Computed values

Ni₉Pt₂Co (P3̄m1) (biaxial ε∥ = -1%, (0001) plane) was studied in HSE, where its net magnetization equals 0.90 μB per atom.

BaMgAg2V2O8 (P-3) (+1.6% uniaxial strain along [0001]) was studied in GGA-PBEsol, where its volume equals 13.4 Å³ per atom.